We ran DFT-PBEsol on the band of the torsion of OH bonded to Hf (one mode per cell) at the reacting site after the step Hf-O-H* + Ti(OMe)4 → Hf-O-Ti(OMe)3* + MeOH (earlier: HfCl4 binds at O-H and loses Cl as HCl, then H2O replaces the grafted group's Cl with OH, releasing HCl (three times)) on α-cristobalite SiO<sub>2</sub>(101) surface with 4.9 single silanol groups per nm² (1.6 nm² cell) (remark: such values missed their lab check in r2SCAN+rVV10; the product may have lower forms; less sure, as it couples to atoms that were held) and found that its harmonic normal-mode frequency is 367 1/cm. We ran DFT-r2SCAN on a pair made of Si at the Al position and the O self-interstitial (Si<sub>Al</sub>–O<sub>i</sub>) in α-Al<sub>2</sub>O<sub>3</sub> (charge -1, C1 symmetry, local vibrational mode: the highest of 2) (remark: its lab check passed, but had no case like this) and found that its mode frequency (harmonic) is 988 1/cm, its harmonic mode frequency ω (80-site supercell, Brillouin zone sampled at one point) is 993 1/cm, its harmonic wavenumber for ²⁸Si → ³⁰Si isotopic substitution at the Si atom of the defect is 986 1/cm, its harmonic vibrational frequency with ¹⁸O substituted for ¹⁶O at the defect O atom is 978 1/cm and its harmonic frequency ω with an O atom 1.70 Å away from the defect's Si labeled as ¹⁸O instead of ¹⁶O is 970 1/cm.